Formula	Symmetry	System	Method	Remark	Smallest Christoffel matrix eigenvalue ρv² over all directions at 32.5% tensile strain [GPa]
KTaO3	Pm-3m	cubic perovskite phase, loaded in tension along [110] under uniaxial-stress conditions	DFT (r2SCAN)	run without spin, though a magnetic state lies lower at the highest stress; past the first instability in r2SCAN	-24.2